NaSrSb in P-62m, no. 189 by r²SCAN+rVV10 => crystal density 4.09 g/cc, E_hull (compound itself excluded from the hull) -79 meV per atom, cohesive energy of the solid 2.99 eV/atom